Simulation summary

Compound & Space group & System & Method & Remark & Result \\
\hline
Ag$_{2}$RhAu & Cmmm, No. 65 & - & HSE06 & - & net magnetization 0.30 μB per atom \\
škáchaite (CaCoC$_{2}$O$_{6}$) & - & N atom occupying an O lattice site, 1 in every 24 substituted & HSE06 & - & theoretical widest band gap in the vicinity of the Fermi level 2.938 eV; theoretical E$_{LUMO}$ − E$_{HOMO}$ 2.938 eV; net spin magnetisation per cell 13 μ_B; max. atomic spin moment m$_{s}$ 2.785 μ_B \\
CsSbF$_{4}$(100) surface & C2, No. 5 & slab thickness = 3.8 Å & HSE03 & - & ionization potential 7.45 eV \\
MgPd$_{2}$Ga(110) surface & Fm-3m, No. 225 & slab thickness = 4.4 Å & PBEsol & - & γ$_{surf}$ 1.16 J/m^2 \\
AgCuSnTe$_{3}$(010) surface & P2$_{1}$/m, No. 11 & slab thickness = 6.4 Å & PBEsol & doubtful: the gap is so narrow that the bands may be crossed or inverted & theoretical electronic band gap 0.09 eV \\
ScZrRh6 & P4/mmm & - & HSE06 & - & electronic DOS in a window of about ±0.4 eV centered on the Fermi energy 0.606 states/eV per atom \\
Ni$_{8}$InSn$_{2}$(001) surface & Immm, No. 71 & slab thickness = 16.4 Å & HISS & - & theoretical electronic band gap 0.00 eV \\
Rh$_{2}$Sn(110) surface & Pnma, No. 62 & slab thickness = 5.0 Å & HSE12 & doubtful: it includes the strain energy of another functional's geometry & γ$_{surf}$ 1.85 J/m^2 \\
In$_{2}$NP & P3m1, No. 156 & S atom occupying a P lattice site (site 1 of 2), 1 in every 8 substituted & r²SCAN & - & cell parameter a 3.851 angstrom; c-axis length 12.68 angstrom; mean distance between the dopant and its 4 nearest neighbours 2.576 angstrom; per-atom volume change ΔV/V$_{0}$ 0.216 % \\
FrCuO2 & Cmcm & - & PBEsol & - & G$_{H}$ 11.56 GPa; VRH-averaged elastic modulus E 31.08 GPa; Poisson's ratio (Voigt–Reuss–Hill average) 0.344; polycrystalline P-wave velocity 2.867 km/s; polycrystalline transverse sound velocity 1.399 km/s \\
Sc$_{4}$TiIn$_{5}$ & P4/mmm, No. 123 & - & PBEsol & - & Θ$_{D}$ (elastic) 325.5 K \\
Bi1 K2 Rb1 & P-6m2 & Sr on the K site (next to 3 Bi and 6 K), 1 in 12 & r²SCAN & - & cell parameter a 6.194 angstrom; c-axis length 11.39 angstrom; mean distance between the dopant and its 9 nearest neighbours 3.867 angstrom; per-atom volume change ΔV/V$_{0}$ 0.054 % \\
PuSb & Fm-3m, No. 225 & W atom occupying a Pu lattice site, with 6.25% tungsten & PBEsol & - & cell parameter a 6.112 angstrom; mean distance between the dopant and its 6 nearest neighbours 2.855 angstrom; per-atom volume change ΔV/V$_{0}$ -2.140 % \\
LaIr$_{2}$SnGe & Cmme, No. 67 & Co atom occupying an Ir lattice site (5-fold site), 1 in every 12 substituted & HSE06 & - & energy of substitution 1.51 eV \\
sphalerite ZnTe & - & Pd atom occupying a Zn lattice site, 1 in every 16 substituted & r²SCAN+rVV10 & doubtful: it includes the strain energy of another functional's geometry & energy of substitution 1.84 eV \\
InAl4BAs6 & P3m1 & Ti substituting for In, 1 in 4 & TM & doubtful: it includes the strain energy of another functional's geometry & energy of substitution -0.36 eV \\